* SeS2 (C2): LDA (remark: doubtful: the cell and its end members may not have kept one structure) energy of mixing from Se and S in the P3221 structure 21.84 meV/atom